First-principles data

According to RPBE, monoclinic HfNb5N6 (C2/m) (uniaxially strained by -3.6% along [100]) has an average DOS within approximately ±0.4 eV of the Fermi level of 0.340 states/eV per atom.